Calculated properties

formula; system; method; result
transition state of the gas-phase reaction Hf(N(CH3)2)4 + SiH3NHSiH3 → Hf(N(SiH3)2)(N(CH3)2)3 + HN(CH3)2; "singlet path; second reactant: a molecular model of an imide bridge; surface modeled: silicon nitride"; ωB97X-D3(BJ); "incipient H–N bond distance 1.42 Å; MBO(H···N) for the bond being formed 0.31"
gas-phase reaction CoCp(CO) + Si(NH2)(OSiH3)3 → CoH(NHSi(OSiH3)3)Cp(CO); "second reactant: a molecular model of an amino group on oxide; surface modeled: silicon oxynitride"; ωB97X-D3(BJ); "distance in the product between the formerly bonded H and N atoms 2.32 Å; residual H···N Mayer bond order in the product after cleavage of that bond 0.00; length of the newly formed Co–H bond in the product 1.44 Å; Mayer bond order (MBO) of the newly formed Co–H bond in the product 0.84; length of the newly formed Co–N bond in the product 1.92 Å; Mayer bond order (MBO) of the newly formed Co–N bond in the product 0.78"